Calculated properties

formula  symmetry  method  result
Na3Sc2TiS6  C2/m  r²SCAN  magnetization M 0.00 μ_B/atom
La2RhCu3As4  P-4m2  r²SCAN  colour parameter L* 76; colour parameter a* -1; b* (CIELAB color) 4; colour coordinate C* (CIELAB) 4
Ba2TiS4  Pnma  r²SCAN+rVV10  mean net atomic charge of Ba from Bader analysis 1.52 e; mean net atomic charge of Ti from Bader analysis 1.76 e; mean net atomic charge of S from Bader analysis -1.20 e
C15H10ClNOS2  P-1  r²SCAN+rVV10  mean net atomic charge of C from Bader analysis 0.10 e; mean net atomic charge of H from Bader analysis 0.07 e; mean net atomic charge of O from Bader analysis -1.17 e; mean net atomic charge of N from Bader analysis -1.26 e; mean net atomic charge of S from Bader analysis 0.21 e; mean net atomic charge of Cl from Bader analysis -0.26 e
La2MnNi3Sb4  P-4m2  r²SCAN  number of electrons in occupied 5d states per La atom 2.3; EF-referenced center of mass of the occupied La 5d partial DOS -2.94 eV; number of electrons in occupied 4f states per La atom 0.2; EF-referenced center of mass of the occupied La 4f partial DOS -1.77 eV; number of electrons in occupied 3d states per Mn atom 5.6; EF-referenced center of mass of the occupied Mn 3d partial DOS -3.31 eV
LaIrPd  Imma  r²SCAN  ⟨V_Bader⟩(La) 19.6 Å3; ⟨V_Bader⟩(Ir) 20.7 Å3; ⟨V_Bader⟩(Pd) 17.7 Å3
Au8Sn2Si  C2/m  r²SCAN  ΔHf -0.01 eV/atom
La8InAl2  Immm  r²SCAN  imaginary part of the interband dielectric function at 3 eV 10; imaginary part of the interband dielectric function at 5 eV 5.2
Ni6CuZn  P-6m2  r²SCAN  Ni 3d partial density of states at the Fermi level per eV per Ni atom 0.74; Cu 3d partial density of states at the Fermi level per eV per Cu atom 0.22; Zn 3d partial density of states at the Fermi level per eV per Zn atom 0.014
Zr4VGa3  I4/mcm  r²SCAN  atomic volume 18.9 Å^3/atom
RbY2InS4  P-6m2  r²SCAN+rVV10  electron density-of-states effective mass 3.3 m_0; Nc at 300 K 1.5e+20 cm⁻³; energy separation between the two lowest conduction bands 0.09 eV; mh* 1.0 m_0; hole density-of-states effective mass 1.6 m_0; hole effective density of states (Nv) at 300 K 5.3e+19 cm⁻³
RbCu4Cl7  Pmn2_1  r²SCAN+U+rVV10  mean net atomic charge of Rb from Bader analysis 0.89 e; mean net atomic charge of Cu from Bader analysis 0.81 e; mean net atomic charge of Cl from Bader analysis -0.59 e